DFT results

Task: estimate the TASK result for tetragonal Sr2GaTaO6 (strontium gallium tantalate) (#87).
Answer: computed excess of the least direct gap over the band gap in TASK 0.00 eV

Task: estimate the TASK result for rhombohedral Al4GaN5 (#160).
Answer: computed excess of the least direct gap over the band gap in TASK 0.00 eV

Q: What does TASK give for cubic WScBaNaO6 (#216)?
A: The computed excess of the least direct gap over the band gap in TASK is 0.02 eV.

Task: estimate the TASK result for tetragonal SnCdF6 (#86).
Answer: computed excess of the least direct gap over the band gap in TASK 0.00 eV

Task: estimate the TASK result for Zr2MoO7 (P21/c).
Answer: computed excess of the least direct gap over the band gap in TASK 0.01 eV

Task: estimate the TASK result for monoclinic Al2BeSiO6 (#14).
Answer: computed excess of the least direct gap over the band gap in TASK 0.00 eV

Q: What does TASK give for monoclinic Hf6Y5La2N15 (#8)?
A: The computed excess of the least direct gap over the band gap in TASK is 0.26 eV.

Task: estimate the TASK result for LaYCoAlO6 (P21).
Answer: computed excess of the least direct gap over the band gap in TASK 0.00 eV